{"compound": "As2Se3", "space_group": "C2/m", "system": "niobium substitutional on arsenic, Wyckoff letter i, multiplicity 4, bonded to 6 Se, mean bond length 2.68 Å", "method": "r2SCAN+rVV10", "nearest-neighbour Nb–Se distance, charge state +2 [Å]": 2.45, "distance of the Nb atom from the lattice site, charge +2 [Å]": 0.03, "nearest-neighbour Nb–Se distance, charge state +1 [Å]": 2.54, "distance of the Nb atom from the lattice site, charge +1 [Å]": 0.10, "nearest-neighbour Nb–Se distance, charge state -1 [Å]": 2.46, "distance of the Nb atom from the lattice site, charge -1 [Å]": 0.21}